Simulation summary

| Crystal | Space group | System | Method | Remark | Result |
|---|---|---|---|---|---|
| one Y atom on free-standing monolayer 1H-MoSe2 with two Se vacancies, one in each face and as close as they can be | - | where it lands, in a periodic sheet of 79 atoms | r2SCAN+rVV10 | - | highest filled level relative to the vacuum (on the atom's side) -4.60 eV; lowest empty level relative to the vacuum (on the atom's side) -3.98 eV |
| low-cristobalite SiO₂(101) (single-silanol coverage: 4.9 nm⁻²) | - | band of the umbrella of CH3 bonded to O (mixed with the antisymmetric deformation of CH3 bonded to C; one mode per cell) at the reacting site after the step O-H* + Hf(MeCp)2Me(OMe) → O-Hf(MeCp)2(OMe)* + CH4, 1.6 nm² cell | r2SCAN+rVV10 | such values missed their lab check in r2SCAN+rVV10; the product may have lower forms | harmonic wavenumber 1468 cm-1 |
| ClF₃ on the AlN(0001) surface with 3/4 ML NH₂ and 1/4 ML NH₃ on the top Al atoms | - | coverage 1.00 per nm², intact | rev-vdW-DF2//r2SCAN+rVV10 | not checked against measurements; the slab has an unscreened polarization field; at best metastable, as a reacted form is lower in r2SCAN+rVV10 | adsorption energy (negative if bound) -0.98 eV |
| monoclinic hafnium dioxide | P2₁/c | niobium-vacancy pair (NbHf–VO), on the O site with 3 Hf neighbours at a mean 2.08 Å, net spin 1 μB at charge +2 and 0 μB at charge +1 | HSE06 | a lower electronic state was found; the host also self-traps holes; such barriers missed their lab check, and real ones can be far lower | classical capture barrier from the configuration-coordinate curves (hole capture at charge +1) 1.63 eV; Marcus capture barrier (hole capture at charge +1) 1.55 eV |
| an isolated pair of neutral Na and Tc atoms | - | lowest electronic state found, relative to the separate atoms | scalar-relativistic LDA | not checked against measurements | interaction energy (0.5 Å apart) 938.1 eV; interaction energy (0.6 Å apart) 513.1 eV; interaction energy (0.7 Å apart) 300.1 eV; interaction energy (0.8 Å apart) 188.0 eV; interaction energy (0.9 Å apart) 122.1 eV; interaction energy (1 Å apart) 80.18 eV |
| 94° (1̄ 2̄ 1)/(3̄ 2̄ 5) asymmetric grain boundary in FeB-type TiSi | - | - | PBEsol + Landauer transport | the same calculation in r2SCAN missed its lab check on pure metals' clean boundaries | specific resistance 5.78 fΩ m²; mean electron reflection probability (incident from the (-1 -2 1) grain) 59.2 %; mean electron reflection probability (incident from the (-3 -2 5) grain) 59.3 %; Landauer conductance per area 0.1026 ×10¹⁵ S/m² |
| neutral Li atom interacting with a neutral Cu atom in vacuum | - | lowest electronic state found, relative to the separate atoms | scalar-relativistic ωB97M-V | not checked against measurements | interaction energy (0.07 Å apart) 10676.6 eV; interaction energy (0.1 Å apart) 6259.2 eV; interaction energy (0.125 Å apart) 4375.5 eV; interaction energy (0.15 Å apart) 3199.5 eV; interaction energy (0.2 Å apart) 1841.4 eV; interaction energy (0.25 Å apart) 1128.5 eV |
| amorphous 4:2:3 indium-gallium-zinc oxide | - | In atom (neighbours O at 2.03, 2.14, 2.14 and 2.23 Å; H at 1.86 Å; nearest metal Ga at 3.12 Å; 1.86 Å from the defect) at an O vacancy holding one H (charge +1; as H on metal; the missing O was bonded to 3 In; nearest metals In at 2.0 Å, In at 2.2 Å, In at 2.2 Å, Ga at 3.0 Å and Zn at 3.1 Å) | LAK ΔSCF on r2SCAN geometries | not checked against measurements; a learned potential made the glass; without the cell's charged background, about 0.2 eV higher per unit of positive charge | core-level In 3d binding-energy shift (relative to its element's mean in the defect-free film) 0.06 eV |
| IGZO | P2/m, No. 10 | Tc-on-Ga substitution, Ga and Zn ordered in rows, charge +2, spin 1, about Cs symmetry, nucleus: Ga with 4 O at 1.85 to 1.90 Å, 3.26 Å from the atom with the most spin | DD-PBE0 on HSE06 geometries | the isotropic part lacks core polarization | isotropic ⁶⁹Ga hyperfine coupling a 22.7 MHz; axial ⁶⁹Ga hyperfine coupling b (A∥ = a + 2b) 1.49 MHz |
| the gas-phase reaction Sn(OiPr)4 → SnH(OiPr)3 + Me2CO | - | - | transition-state theory on PBE0-D3(BJ) | not checked against measurements | log10 of the high-pressure rate constant in s⁻¹ (200 °C) -5.3; log10 of the high-pressure rate constant in s⁻¹ (300 °C) -1.8; log10 of the high-pressure rate constant in s⁻¹ (400 °C) 0.6 |
| an isolated pair of neutral Ru and Os atoms | - | lowest electronic state found, head-on collision, by centre-of-mass energy | scalar-relativistic PBE0 | not checked against measurements | distance of closest approach (at 300 eV) 0.951 Å; distance of closest approach (at 1000 eV) 0.725 Å; distance of closest approach (at 3000 eV) 0.533 Å |
| OH-terminated amorphous Al₂O₃ (7.2 OH nm⁻²) | - | reaction [C2H3O2]* + Ru(EtCp)2 → EtCp* + [C2H3O2]Ru(EtCp)* (Ru(EtCp)2 = bis(ethylcyclopentadienyl)ruthenium) at a full inhibitor layer of acetic acid (bound by AcOH + OH* → C2H3O2* + H2O; 5.4 per nm²), less one molecule per cell,, 1.11 nm² cell | optB88-vdW//r2SCAN+rVV10 | not checked against measurements; from a constrained structure, not a true saddle; one patch of a glass that a learned potential made; the reference layer relaxed to a lower form; the slab has a lower form | transition-state energy (relative to the separated reactants) 3.09 eV; activation barrier (from the adsorbed state) 4.25 eV |